PBEsol gives CoCu4Al7 in Cmm2 (8 GPa) a volume of 13 Å³ per atom.